Calculated properties

When Mn2Ge3O8 in C2/m is calculated with HSE06 hybrid DFT, the theoretical VBM–CBM gap is 3.3 eV.
We ran GGA-PBEsol on RuHf15Ge16 in Cm and found that its mass density is 11.58 g/cc, its formation energy with respect to competing phases is 69 meV per atom and its electronic density of states at the Fermi level N(E_F) is 0.39 per eV per atom.